## OH-terminated amorphous SiO2 (4.1 OH nm⁻²), reaction [C7H17NO2Si]H* + MoO2Cl2 → [C7H17NO2Si]MoO2Cl* + HCl at a full inhibitor layer of (3-aminopropyl)triethoxysilane (bound by APTES + H* → SiC7H18NO2* + C2H6O; 1.4 per nm²), in-plane cell area 1.45 nm²
ωB97M-V//r²SCAN+rVV10 results
remark: not checked against measurements; one patch of a glass that a learned potential made; the slab has a lower form
transition-state level, with the zero of energy at the separated reactants: 0.49 eV
activation energy from the adsorbed state: 1.51 eV
reaction energy from the separated reactants to the adsorbed products: -0.06 eV
overall reaction energy, separated reactants to separated products: 0.28 eV

## clean TiN(100), reaction Ru(dmbd)(CO)3 → Ru(CO)3* + dmbd* (Ru(dmbd)(CO)3 = tricarbonyl(2,3-dimethylbutadiene)ruthenium) at a full inhibitor layer of butylphosphonic acid (bound by BuPO3H2 → PC4H10O3* + ½ H2; 5.6 per nm²), less one molecule per cell,, in-plane cell area 1.78 nm²
r²SCAN+rVV10 results
remark: not checked against measurements; a surface atom is drawn up, over an unknown barrier; its electronic state is in doubt; the top may be a constrained point on the way into the layer
transition-state level, with the zero of energy at the separated reactants: 7.54 eV
ΔETS = ETS(with inhibitor) − ETS(without inhibitor), best site on each surface: 8.60 eV

## a-Hf2Si2O5N2, reaction Hf-N + NH3 → Hf-NH2 + H-N of one molecule with one Hf-N bond, one bond chosen as representative, 2.38 Å long, coordination 4 O + 2 N at the attacked Hf and 2 Si + 2 Hf at the leaving N, angles to the bond at that N 94°, 96°, 141°
r²SCAN+rVV10 results
remark: barely checked against measurements; a learned potential made the glass; other bonds change too; probably about 0.2 eV too low, to judge by coupled cluster on molecules; the search is unsure in glasses with a metal; the highest of 2 saddles
ETS (vs. free gas + empty glass): 1.85 eV
activation energy Ea from the lowest-energy pre-reaction state at the bond: 1.87 eV

## a-Si3N4 with 4.3 NH2/nm² and 4.3 NH/nm², reaction [C4H10O3Si]H* + Ru(EtCp)2 → [C4H10O3Si]Ru(EtCp)* + EtCpH (Ru(EtCp)2 = bis(ethylcyclopentadienyl)ruthenium) at a full inhibitor layer of butyltrihydroxysilane (bound by Si(nBu)(OH)3 + NH2* → SiC4H11O3* + NH3; 3.4 per nm²), less one molecule per cell,, in-plane cell area 1.16 nm²
optB88-vdW//r²SCAN+rVV10 results
remark: not checked against measurements; its edge-sharing tetrahedra may be unusually reactive; one patch of a glass that a learned potential made; the reference layer relaxed to a lower form; the slab has a lower form
transition-state level, with the zero of energy at the separated reactants: 0.58 eV
activation energy from the adsorbed state: 2.20 eV
reaction energy from the separated reactants to the adsorbed products: -0.43 eV
overall reaction energy, separated reactants to separated products: 1.56 eV

## clean (0001) facet of Ru, reaction HfCp(NMe2)3 → Hf(C5H5)(NMe2)2* + NMe2* (HfCp(NMe2)3 = (cyclopentadienyl)tris(dimethylamido)hafnium) at a full inhibitor layer of pivalic acid (bound by tBuCOOH → C5H9O2* + ½ H2; 3.8 per nm²), less one molecule per cell,, in-plane cell area 1.57 nm²
optB88-vdW//r²SCAN+rVV10 results
remark: not checked against measurements; the inhibitors move aside, over an unknown barrier
transition-state level, with the zero of energy at the separated reactants: 1.08 eV
activation energy from the adsorbed state: 2.03 eV
ΔETS = ETS(with inhibitor) − ETS(without inhibitor), best site on each surface: 2.78 eV
reaction energy from the separated reactants to the adsorbed products: 0.30 eV

## clean (110) facet of W, reaction HfCp(NMe2)3 → Hf(C5H5)(NMe2)2* + NMe2* (HfCp(NMe2)3 = (cyclopentadienyl)tris(dimethylamido)hafnium) at a full inhibitor layer of ethanol (bound by EtOH → C2H5O* + ½ H2; 6.7 per nm²), less one molecule per cell,, in-plane cell area 1.48 nm²
optB88-vdW//r²SCAN+rVV10 results
remark: not checked against measurements; a higher saddle may lie on the way; an unconfirmed saddle; the reference layer relaxed to a lower form
transition-state level, with the zero of energy at the separated reactants: 2.61 eV
ΔETS = ETS(with inhibitor) − ETS(without inhibitor), best site on each surface: 4.84 eV

## clean (111) facet of Cu, reaction RuCp2 → C10H9Ru* + H* (by C-H scission; RuCp2 = bis(cyclopentadienyl)ruthenium) at a full inhibitor layer of 3-hexyne (bound by hexyne → C6H9* + ½ H2; 2.7 per nm²), in-plane cell area 1.48 nm²
r²SCAN+rVV10 results
remark: not checked against measurements; an unconfirmed saddle; the inhibitors move aside, over an unknown barrier
transition-state level, with the zero of energy at the separated reactants: 1.31 eV
activation energy from the adsorbed state: 1.92 eV
ΔETS = ETS(with inhibitor) − ETS(without inhibitor), best site on each surface: 1.09 eV

## OH-terminated amorphous HfO2 (6.7 OH nm⁻²), reaction O-H* + HfCp(NMe2)3 → O-Hf(C5H5)(NMe2)2* + HNMe2 (HfCp(NMe2)3 = (cyclopentadienyl)tris(dimethylamido)hafnium) at a full inhibitor layer of 3-hexyne (bound by hexyne + H* → C6H11*; 2.5 per nm²), less one molecule per cell,, in-plane cell area 1.19 nm²
ωB97M-V//r²SCAN+rVV10 results
remark: not checked against measurements; one patch of a glass that a learned potential made
transition-state level, with the zero of energy at the separated reactants: -0.46 eV
activation energy from the adsorbed state: 0.77 eV
ΔETS = ETS(with inhibitor) − ETS(without inhibitor), best site on each surface: 1.34 eV